Ga substituting for Sb in Pd5Cu2Sb (Fmmm) (1 in 4) was studied in PBEsol+DMFT, where its largest lasting moment of a d shell in the paramagnet equals 0.022 μB and its largest instantaneous moment of a d shell equals 0.642 μB. A neutral H interstitial in beta-KSiH3 (Pnma) (40-atom cell) was studied in PBE0, where its calculated widest gap near the Fermi level equals 1.841 eV, its calculated gap between filled and empty levels equals 1.841 eV, its net spin moment of the cell equals 1 μB and its largest spin moment on one atom equals 0.102 μB.